Computed values

Calculations on Zr₃N₄ (zirconium(IV) nitride) in C2/m with DFT (r2SCAN) yield a calculated VBM–CBM gap of 0.33 eV. When Zr3N4 (cubic Th3P4 type, I-43d) is measured, the band gap is 1.6 eV (direct; spectroscopy combined with theory, soft X-ray spectroscopy).
With DFT (r2SCAN), we obtain for W₅₄B in P4/mmm (no spin) a ΔH_f of 0.04 eV per atom.
With DFT (r2SCAN), we obtain for Zr₃Ge₂ in P4/mbm a rigidity modulus of 85 GPa and an elastic modulus (E) of 210 GPa.
With hybrid DFT (HSE06), we obtain for La₇Y₂₄GaO₄₈ in R3̄ a calculated VBM–CBM gap of 5.15 eV.
With DFT-PBEsol, we obtain for Pr2CuGa3 in P3m1 a rigidity modulus of 40 GPa and an elastic modulus (E) of 102 GPa.
With r2SCAN+rVV10, we obtain for the (213) surface of Cu2HgSnTe4 in I-42m a surface formation energy of 0.48 J m-2.
With r2SCAN+U, we obtain for double perovskite Ca₂CrWO₆ a rigidity modulus of 89 GPa and an elastic modulus (E) of 229 GPa.
With a calculation of effective masses (r2SCAN on HSE06's structure, without spin-orbit coupling), we obtain for Mg₂AlSbN₄ in Pmn2₁ a conduction-band density of states effective mass of 0.26 m0, a hole density-of-states effective mass of 4.61 m0, an average effective mass of holes of 1.69 m0, a minimum energy separation to the next conduction band for states near the CBM of 1.71 eV, an effective electron mass m_n* in the direction of lowest mass of 0.23 m0 and a m*_e along the heaviest axis of 0.30 m0.
Calculations on Ca₃NiCu₂ in Pnma with DFT (r2SCAN) yield a theoretical density of 3.62 g/cc, a formation energy ΔE_cp relative to the most competing phases of 24 meV per atom, an E_coh per atom of 3.20 eV per atom and a density of states at the Fermi energy of 0.54 per eV per atom.
Calculations on Ti₃SiN in Cmcm with r2SCAN, at 300 K with vibrations yield a vibrationally corrected r²SCAN volume at room temperature of 13.14 Å³ per atom.
Calculations on La₂ZnTiO₆ (lanthanum zinc titanate) in P2₁/c with DFT (r2SCAN) yield a rigidity modulus of 76 GPa and an elastic modulus (E) of 197 GPa.
Calculations on BeIn₂SiN₄ in I4̄2m with DFT (r2SCAN) yield a rigidity modulus of 88 GPa and an elastic modulus (E) of 226 GPa.